Computed values

[r2SCAN+rVV10] C18H10F6 (space group P-1, #2): calculated band gap = 1.4 eV
[r2SCAN meta-GGA] BaBe(PO4)F (space group Cc, #9): electron mass (along b) = 0.46 m_e, electron mass (at 5° from the normal to the ab plane) = 0.51 m_e, electron mass (at 5° from a) = 0.54 m_e
[r2SCAN meta-GGA] Sr6Au5P (space group Immm, #71): states at Fermi level with spin-orbit coupling = 0.45 per eV per atom
[r2SCAN meta-GGA] Ir2ZrGa (space group I4/mmm): mean Bader charge (Ir) = -1.15 e, mean Bader charge (Zr) = 1.79 e, mean Bader charge (Ga) = 0.52 e
[r2SCAN meta-GGA] Ba3SrTe2O9 (space group P-3m1, #164): field gradient Vzz (Sr) = -0.67 ×10²¹ V/m², field gradient's asymmetry (Sr) = 0.00, quadrupole coupling size (Sr) = 4.93 MHz, highest NQR line (Sr) = 0.821 MHz, field gradient Vzz (Te) = -16.5 ×10²¹ V/m², field gradient's asymmetry (Te) = 0.00
[r2SCAN meta-GGA] SrYS2 (space group R-3m, #166): formation energy = -2.3 eV/atom
[r2SCAN+rVV10] CuPtS4 (space group C2/c): states at the Fermi level = 0.20 per eV per atom
[r2SCAN meta-GGA] LaMgRh2Si2 (space group P-3m1, #164): formation energy = -0.9 eV/atom
[r2SCAN meta-GGA] Eu(BH4)2 (europium borohydride) (space group Fdd2, #43): net magnetic moment = 0.6 μB/atom
[r2SCAN+rVV10 shifted to the HSE06 gap] C8H8N6NiS2 (space group P21/c, #14): onset of direct absorption at 1 per μm = 4.22 eV, calculated onset above band gap = 0.25 eV, onset of direct absorption at 10 per μm = 4.34 eV, direct absorption at 589 nm = 0.00 per μm, efficiency of an ideal solar cell 0.5 μm thick by direct absorption = 0.0 %
[r2SCAN+rVV10 shifted to the HSE06 gap] C12H14Cl4N4O2Pt (space group P-1, #2): refractive index at long wavelengths = 1.87, electronic permittivity = 3.51, refractive index at 589 nm = 1.96, birefringence at long wavelengths = 0.340, birefringence at 589 nm = 0.382, Abbe number = 9.3
[r2SCAN+U] Co6OF11 (space group C2, #5): formation energy = -2.2 eV/atom
[r2SCAN meta-GGA] La6RuRh2Ir (space group R3, #146): states at the Fermi level per eV per atom of its element (La 5d) = 0.48, states at the Fermi level per eV per atom of its element (La 4f) = 0.050, states at the Fermi level per eV per atom of its element (Ru 4d) = 0.20, states at the Fermi level per eV per atom of its element (Rh 4d) = 0.13, states at the Fermi level per eV per atom of its element (Ir 5d) = 0.13
[r2SCAN meta-GGA] SrY4Pd5 (space group P4/mmm): reflectance (450 nm) = 36 %, reflectance (550 nm) = 52 %, reflectance (633 nm) = 61 %, reflectance (650 nm) = 62 %
[r2SCAN meta-GGA] Co4Ir (space group I4/m, #87): bulk modulus = 218 GPa
[r2SCAN meta-GGA] Ag4Au3Sn2 (space group C2/m, #12): plasma frequency = 6.58 eV, rms Fermi velocity = 10.0 ×10⁵ m/s, resistivity times mean free path = 12.0 ×10⁻¹⁶ Ω m², lowest plasma frequency = 5.85 eV, highest plasma frequency = 7.20 eV, resistivity times mean free path along best axis = 10.4 ×10⁻¹⁶ Ω m²
[r2SCAN+rVV10] Y2Au2Bi (space group P4/mbm, #127): states at Fermi level with spin-orbit coupling = 0.42 per eV per atom
[r2SCAN meta-GGA] YRhAl (space group Pnma, #62): colour CIELAB (L*) = 78, colour CIELAB (a*) = -2, colour CIELAB (b*) = -2, colour CIELAB (C*) = 3
[r2SCAN meta-GGA] HfCrIn5 (space group P4/mmm): field gradient Vzz (Hf) = -4.36 ×10²¹ V/m², field gradient's asymmetry (Hf) = 0.00, quadrupole coupling size (Hf) = 355 MHz, highest NQR line (Hf) = 76.1 MHz
[r2SCAN+U] KFeAs2O7 (space group P-1): elastic constant (C45) = 0.5 GPa, elastic constant (C46) = 0.0 GPa, elastic constant (C56) = 2.3 GPa
[r2SCAN + SOC] SrPtGeO5 (space group C2/c): valence spin splitting = 0.00 meV, valence spin splitting coefficient α = 0.00 eV Å, conduction spin splitting = 0.00 meV, conduction spin splitting coefficient α = 0.00 eV Å
[r2SCAN meta-GGA] Sc4Ga3Ge (space group Pmm2, #25): elastic constant (C44) = 48.6 GPa, elastic constant (C55) = 48.6 GPa, elastic constant (C66) = 91.0 GPa
[r2SCAN meta-GGA] Ca2Pt3In (space group R-3m, #166): states at Fermi level with spin-orbit coupling = 0.47 per eV per atom
[r2SCAN+rVV10] Ag2VF8 (space group C2/m): elastic constant (C46) = 1.7 GPa
[r2SCAN meta-GGA] TiMoC2 (space group R3m, #160): unscreened plasma energy of free electrons = 1.31 eV, least unscreened plasma energy over polarisations = 0.72 eV, lowest plasmon = 14.23 eV, sunlight absorbed by an opaque piece = 48 %, daylight through a 10 nm film = 16 %, width of hyperbolic range = 0.00 eV
[r2SCAN meta-GGA] Ca3YMg4 (space group P4/mmm, #123): states at the Fermi level per eV per atom of its element (Ca 3d) = 0.79, states at the Fermi level per eV per atom of its element (Y 4d) = 1.06
[r2SCAN meta-GGA] Eu3U2O10 (space group C2/m): formation energy = -3.4 eV/atom
[r2SCAN meta-GGA] Y3Mg3IrPtCu (space group P-6, #174) (remark: metallic, and in good metals electrons carry most of the heat): bulk over shear modulus = 3.08, longitudinal sound speed = 4.13 km/s, transverse sound speed = 1.96 km/s, mean sound speed = 2.21 km/s, Debye temperature = 239 K, minimum lattice thermal conductivity = 0.59 W/(m K)
[r2SCAN meta-GGA] pyrochlore Tl2Ru2O7: bulk modulus = 174 GPa
[r2SCAN meta-GGA] Rb2Na2IrO4 (space group P21/c, #14): energy above hull = 0.0 meV/atom, cohesive energy = 3.87 eV/atom, density = 5.18 g/cm³, formation energy with spin-orbit coupling = -1.411 eV/atom
[r2SCAN+rVV10] Ba3AuAs (space group C2/m, #12): plasma frequency = 1.63 eV, rms Fermi velocity = 2.52 ×10⁵ m/s, resistivity times mean free path = 49.7 ×10⁻¹⁶ Ω m², lowest plasma frequency = 1.55 eV, highest plasma frequency = 1.75 eV, resistivity times mean free path along best axis = 46.8 ×10⁻¹⁶ Ω m²
[r2SCAN+rVV10] CuInZrTeSe2 (space group Cmcm, #63): mean Bader charge (Cu) = 0.21 e, mean Bader charge (In) = 0.67 e, mean Bader charge (Zr) = 1.91 e, mean Bader charge (Te) = -0.77 e, mean Bader charge (Se) = -1.01 e